First-principles data

At the HSE06 level, the (110) face of TiNiCuAl in F4̄3m (film 8.3 angstroms in thickness) shows an E_vac − EF of 4.3 eV.
According to MS1, the (010) face of UReB₄ in Cmmm (film 13.9 angstroms in thickness) has an E_vac − EF of 3.1 eV.
According to r2SCAN+SOC, the (101̄1) face of Pt₂PdSi₄ in R3̄m (film 9.9 angstroms in thickness) has an E_vac − EF of 4.9 eV.
According to PBEsol, the (110) face of Sc₃CoZn₂ in P4/mmm (film 6.8 angstroms in thickness) has an E_vac − EF of 3.8 eV.
At the HSEsol+SOC level, the (101̄0) face of Zr₂PdAl₃ in P6₃/mmc (film 13.9 angstroms in thickness) shows an E_vac − EF of 3.8 eV.
At the HSE06 level, the (112̄0) face of MgCo₄Ga₃ in R3̄m (film 8.1 angstroms in thickness) shows an E_vac − EF of 4.3 eV.
According to rVV10, an ultrathin sheet of HfZrS₂Te₂ in P2/m (layer number N = 1) has an E_vac − EF of 5.1 eV.
At the HSE06 level, the (110) face of AgAuPdSn in F4̄3m (film 4.6 angstroms in thickness) (remark: doubtful) shows an E_vac − EF of 4.4 eV.
According to LDA, the (112̄0) face of Ti₂SnN in P6₃/mmc (film 4.7 angstroms in thickness) has an E_vac − EF of 3.6 eV.
At the HISS level, a (112̄0)-oriented film of CaNbB₄ (≈8 Å thick, Ca → Mg substitution at the outermost Ca sites) shows an E_vac − EF of 4.5 eV.
According to HISS, the (100) face of Ag₂In₃ in C2/m (film 4.5 angstroms in thickness) has an E_vac − EF of 4.2 eV.
According to r2SCAN+SOC, the (101̄1) face of MgZr₂ in C2/m (film 10.9 angstroms in thickness) has an E_vac − EF of 3.8 eV.
According to HSE06, the (010) face of Ag₅Cu in Amm2 (film 7.0 angstroms in thickness) has an E_vac − EF of 4.1 eV.
At the vdW-DF-cx level, the (110) surface of WNi3Zn2 in P4/mmm (3.8 Å film) shows an E_vac − EF of 4.6 eV.
According to MVS, the (0001) face of CuZnAs in P3̄m1 (film 7.2 angstroms in thickness) has an E_vac − EF of 5.4 eV.
At the PBEsol level, the (100) surface of BaRh2GeP in I4mm (8.0 Å film) shows an E_vac − EF of 3.9 eV.
At the r²SCAN level, the (110) face of Ti₅CN₄ in I4/mmm (film 8.4 angstroms in thickness) shows an E_vac − EF of 2.9 eV.
At the PBEsol level, Sb substituting for Sn in a sheet of SnGeSe4 (25% Sb) shows an E_vac − EF of 5.4 eV.
At the HSE06 level, the (110) face of MgRhCuSn in F4̄3m (film 8.9 angstroms in thickness) shows an E_vac − EF of 4.1 eV.
At the BEEF-vdW level, the (101̄1) face of Pt₃Zn₂ in R3̄m (film 9.7 angstroms in thickness) shows an E_vac − EF of 5.1 eV.
According to rev-vdW-DF2, the (010) face of Sc₅MoN₆ in C2/m (film 9.3 angstroms in thickness) has an E_vac − EF of 2.9 eV.
According to r²SCAN, a (100)-oriented film of HfPd₂Au₆ (~12 Å thick, indexed on the ordered crystal's axes, outermost Au replaced by Ag) has an E_vac − EF of 4.2 eV.
At the vdW-DF-cx level, the (010) face of HfRuSi in Pnma (film 4.0 angstroms in thickness) shows an E_vac − EF of 4.5 eV.
At the HSE06 level, the (100) surface of HfNbAg in P4/nmm (6.8 Å film) shows an E_vac − EF of 3.6 eV.
According to HISS, the (001) face of Y₂GaTe in Cmcm (film 8.2 angstroms in thickness) has an E_vac − EF of 3.2 eV.
According to vdW-DF3-opt2, a (101)-oriented film of Ta₅W₄Zn (~13 Å thick ({510} of the parent cubic lattice)) has an E_vac − EF of 4.2 eV.
According to LDA, the (110) face of CoNiAs in F4̄3m (film 7.6 angstroms in thickness) has an E_vac − EF of 5.0 eV.
At the optPBE-vdW level, the (10-10) surface of La6IrCo in R-3 (5.9 Å film) shows an E_vac − EF of 2.8 eV.
According to optPBE-vdW, the (0001) surface of Ir in P63/mmc (11.1 Å film) has an E_vac − EF of 5.8 eV. In experiments on Ir (fcc, Fm-3m), the work function is 5.03 eV (thermal work function).
At the HSE06 level, the (001) surface of Fe3Ni8 in C2/m (8.6 Å film) (remark: doubtful: the cells may be in different spin or electronic states, so their differences needn't come from the stated change) shows an E_vac − EF of 3.9 eV.
According to PBEsol, the (100) face of RhPt₂B in Pmmn (film 4.2 angstroms in thickness) has an E_vac − EF of 5.3 eV.
At the v2-sregTM level, the (010) face of MgZr₃Pt₂PdIn₂ in Amm2 (film 19.6 angstroms in thickness) shows an E_vac − EF of 4.1 eV.